Calculations on a Pca2_1 HfO$_2$ (001) slab in vacuum (2 cation layers) (polar c axis, bare surfaces, positive and negative faces defined by the polarization before relaxation) with r²SCAN+rVV10 (remark: not checked against measurements; the film left that phase as it relaxed, and what it became depends on the search) yield a slab energy in excess of the bulk crystal divided by the total area of both surfaces of 1.707 J/m², a relative energy ΔE referenced to monoclinic P21/c bulk of 1440.9 meV per cation and a vacuum level difference between the polar faces (positive minus negative) of 0.00 eV. With one-shot HSE06 on r²SCAN+rVV10 orbitals and geometries, we obtain for a Pca2_1 Hf$_{0.5}$Zr$_{0.5}$O$_2$ (001) slab in vacuum (2 cation layers) (polar axis c, Hf and Zr in alternate planes, 1×2 cell, with 1 × (O²⁻ added on the positive face and O²⁻ taken off on the negative face) per 53 Å² cell, faces named by its polarization as cut) (remark: not checked against measurements; the film left that phase as it relaxed, and what it became depends on the search) a slab energy in excess of the bulk crystal divided by the total area of both surfaces of 1.080 J/m² and a relative energy ΔE referenced to monoclinic P21/c bulk of 957.6 meV per cation. With one-shot HSE06 on r²SCAN+rVV10 orbitals and geometries, we obtain for a free-standing (011) film of 8 cation layers cut from polar orthorhombic (Pca21) ZrO2 (polar axis c, with 1 NH3 taken up on each face per 38 Å² cell) (remark: not checked against measurements; includes the effect of the field from its faces' net charge; it may have no barrier to the lower form; only metastable) a surface excess energy per unit area relative to the parent crystal and gaseous NH$_3$ at 0 K, averaged over both sides of 1.112 J/m² and an E − E$_{ref}$ (ref.: bulk monoclinic P21/c with isolated NH$_3$ at 0 K) of 390.5 meV per cation.